Calculated properties

According to r²SCAN molecular dynamics, the recoil ejection of NH from the surface of β-Si3N4(0001) with 6.0 F and 6.0 NH per nm² (single trajectory, recoil energy 12.06 eV, whole NH group kicked along the outward surface normal, 2 N–Si bonds to the surface, group's N atom 1.32 Å below the topmost atom, 1.50 nm² cell, 0 K) has a kinetic energy of the NH along the normal (at 65.06 fs) of 0.53 eV, a kinetic energy of the NH along the normal (at 84.9 fs) of 0.47 eV and a kinetic energy of the NH along the normal (at 105.01 fs) of 0.47 eV.